Crystal & Space group & Method & Second-order elastic constant C$_{44}$ [GPa] & VRH Poisson's ratio & Polycrystalline longitudinal elastic wave velocity v$_{l}$ [km s⁻¹] & Polycrystalline shear wave velocity [km s⁻¹] & Elastic-constant Debye temperature T$_{D}$ [K] \\
\hline
PtNi$_{8}$ & I4/mmm & EAM (force field) & 117.7 & 0.318 & 5.222 & 2.699 & 403.7 \\